interstitial H in amorphous InGaZnO4 (cooled at 270 K/ps), charge +1, as a hydroxyl whose O is bonded to Ga at 1.85 Å, Ga at 1.99 Å, with the next O 1.71 Å from H by r2SCAN (remark: a learned potential made the glass; this method's wavenumbers just missed their lab check) → harmonic O-H stretching frequency 3356 1/cm, oxygen–hydrogen bond length 0.982 Å, QTAIM charge of H 0.62 e